[MACE-MPA-0 (machine-learned potential)] Ti2Nb5 [#12], +1% biaxial strain in the (001) plane: energy relative to the unstrained cell = 0.930 meV/atom, mean in-plane stress, positive in tension = 0.888 GPa